[r2SCANh, of the electrons alone, at long wavelengths] cubic ordered Mg0.75Zn0.25Se [P-43m, #215]: birefringence = 0.000, refractive index = 2.137